Simulation summary

Compound & Space group & Method & Remark & Result \\
\hline
W2NiSi & P4/mmm & hybrid DFT (HSE06) & - & DOS near E$_F$ (about ±0.2 eV) 0.403 states/eV per atom; average Fermi velocity 6.051 10⁵ m/s \\
ZrAuCl$_6$ & P$\bar{1}$ & rVV10 & - & E$_{form}$ -1.4 eV atom⁻¹ \\
InZrCu$_4$ & F$\bar{4}$3m & hybrid DFT (HSE06) & - & E$_{form}$ -0.1 eV atom⁻¹ \\
Rb$_2$TaMnF$_6$ & Fm$\bar{3}$m & MACE-MPA-0 (machine-learned potential) & without LO-TO splitting & highest Γ-point phonon frequency 382 cm⁻¹ \\